MS1 run on PbTe₂ [I4/mcm] (remark: doubtful: it includes the strain energy of another functional's geometry) finished: heat of formation = -0.18 eV per atom
HSE06 run on NiSrAs₂ [Cmcm] (remark: doubtful: it includes the strain energy of another functional's geometry) finished: heat of formation = -0.78 eV per atom
HSE06 run on SnCu₃Pt₄ [I4/mmm] (remark: doubtful: it includes the strain energy of another functional's geometry) finished: heat of formation = -0.40 eV per atom
HSE06 run on Au₄PdY [R3m] finished: heat of formation = -0.59 eV per atom
PBEsol run on Sr4SeTe3 [Cmmm] finished: heat of formation = -1.80 eV per atom
PBEsol run on BaSrTe2 [R-3m] finished: heat of formation = -1.76 eV per atom
HSE06 run on Y₄N₂STe₂ [C2/m] (remark: doubtful: it includes the strain energy of another functional's geometry) finished: heat of formation = -1.92 eV per atom
PBEsol run on Fe4ZnGa [C2/m] finished: heat of formation = -0.07 eV per atom